Simulation summary

compound & case & method & remark & bond dissociation energy (BDE) at 0 K [eV] \\
\hline
bond breaking in a free PtI molecule to give neutral Pt and I atoms & - & ωB97M-V//ωB97X-D3(BJ) & not checked against measurements; includes a large, rough spin-orbit shift; a ground state's spin is unsure & 2.51 \\
gas-phase dissociation RhCp(py) → Rh(py) + Cp & py: pyridine & ωB97M-V//ωB97X-D3(BJ) & not checked against measurements & 3.65 \\
splitting of a free SF3 molecule into neutral SF2 and F fragments & - & r2SCAN-D4//ωB97X-D3(BJ) & not checked against measurements & 2.87 \\
gas-phase dissociation SiH3(OiPr) → SiH2(OiPr) + H & - & CCSD(T)//ωB97X-D3(BJ) & not checked against measurements & 3.92 \\
gas-phase dissociation SnMeI3 → SnMeI2 + I & - & r2SCAN-D4//ωB97X-D3(BJ) & not checked against measurements & 2.45 \\
gas-phase dissociation MoO2(OiPr) → MoO2 + OiPr & - & ωB97M-V//ωB97X-D3(BJ) & not checked against measurements & 4.51 \\
gas-phase dissociation Si(OH)2(OEt) → Si(OH)(OEt) + OH & - & CCSD(T)//ωB97X-D3(BJ) & not checked against measurements & 3.38 \\
gas-phase dissociation CoMe(CO)3 → CoMe(CO)2 + CO & - & B2GP-PLYP-D3(BJ)//ωB97X-D3(BJ) & not checked against measurements; the double hybrid and the other functionals disagree; a ground state's spin is unsure & 2.28 \\
splitting of a free GeH(CF3) molecule into neutral Ge(CF3) and H fragments & - & PBE0-D3(BJ)//ωB97X-D3(BJ) & not checked against measurements & 2.82 \\
splitting of a free ReO(NH2) molecule into neutral Re(NH2) and O fragments & - & ωB97M-V//ωB97X-D3(BJ) & not checked against measurements & 6.61 \\
loss of NO from Co(CO)2(NO)(PH3) to give Co(CO)2(PH3) in the gas phase & - & PBE0-D3(BJ)//ωB97X-D3(BJ) & not checked against measurements & 1.96 \\
gas-phase dissociation AlH2(NEtMe) → AlH2 + NEtMe & - & r2SCAN-D4//ωB97X-D3(BJ) & not checked against measurements & 3.73 \\
the gas-phase dissociation IO2 → IO + O & - & PBE0-D3(BJ)//ωB97X-D3(BJ) & not checked against measurements & 2.33 \\
splitting of a free VOCl3 molecule into neutral VCl3 and O fragments & - & CCSD(T)//ωB97X-D3(BJ) & not checked against measurements; some of this molecule's thresholds have a large triples correction & 6.02 \\
splitting of a free SnCl2(OH)2 molecule into neutral SnCl(OH)2 and Cl fragments & - & r2SCAN-D4//ωB97X-D3(BJ) & not checked against measurements & 3.56 \\
gas-phase dissociation GeH3(NHMe) → GeH3 + NHMe & - & r2SCAN-D4//ωB97X-D3(BJ) & not checked against measurements & 2.99 \\
gas-phase dissociation PtMe(cod) → Pt(cod) + CH3 & cod: 1,5-cyclooctadiene & ωB97M-V//ωB97X-D3(BJ) & not checked against measurements & 2.74 \\
the gas-phase dissociation NiCpF → NiF + Cp & - & B2GP-PLYP-D3(BJ)//ωB97X-D3(BJ) & not checked against measurements & 3.20 \\
gas-phase dissociation 4-MeOC6H4NH2 → C7H7O (SMILES COc1cc[c]cc1) + NH2 & parent molecule: 4-methoxyaniline & PBE0-D3(BJ)//ωB97X-D3(BJ) & not checked against measurements & 4.39 \\
the gas-phase dissociation ZnMe(dmp) → Zn(dmp) + CH3 & dmp: 3-dimethylaminopropyl & r2SCAN-D4//ωB97X-D3(BJ) & not checked against measurements & 2.95 \\
gas-phase dissociation GaMe2Et → GaMe2 + C2H5 & - & r2SCAN-D4//ωB97X-D3(BJ) & not checked against measurements & 2.74 \\
gas-phase dissociation HfH(NMe2)3 → Hf(NMe2)3 + H & - & r2SCAN-D4//ωB97X-D3(BJ) & not checked against measurements & 3.44 \\
gas-phase dissociation Nb(O)Me2 → Nb(O)Me + CH3 & - & r2SCAN-D4//ωB97X-D3(BJ) & not checked against measurements & 2.85 \\
the gas-phase dissociation InMe2(SiH3) → InMe2 + SiH3 & - & CCSD(T)//ωB97X-D3(BJ) & not checked against measurements & 2.67 \\
gas-phase dissociation Mo(NtBu)2H → Mo(NtBu)2 + H & - & PBE0-D3(BJ)//ωB97X-D3(BJ) & not checked against measurements; a ground state's spin is unsure & 3.01 \\
the gas-phase dissociation ClO2F → ClO2 + F & - & ωB97M-V//ωB97X-D3(BJ) & not checked against measurements & 2.13 \\
gas-phase dissociation ZnMe(OEt) → ZnMe + OEt & - & r2SCAN-D4//ωB97X-D3(BJ) & not checked against measurements; a structure keeps a stray imaginary mode & 3.52 \\
gas-phase dissociation Sn(O)Me2 → SnMe2 + O & - & B2GP-PLYP-D3(BJ)//ωB97X-D3(BJ) & not checked against measurements & 3.67 \\
the gas-phase dissociation SiH3OO → O2 + SiH3 & parent molecule: silylperoxyl radical & ωB97M-V//ωB97X-D3(BJ) & not checked against measurements & 2.14 \\
gas-phase dissociation CH2tBu → Me2C=CH2 + CH3 & parent molecule: neopentyl radical & CCSD(T)//ωB97X-D3(BJ) & not checked against measurements & 0.84 \\
loss of CO from W(CO)3 to give W(CO)2 in the gas phase & - & PBE0-D3(BJ)//ωB97X-D3(BJ) & not checked against measurements & 2.98 \\
splitting of a free InH2Br molecule into neutral InH2 and Br fragments & - & r2SCAN-D4//ωB97X-D3(BJ) & not checked against measurements & 3.67 \\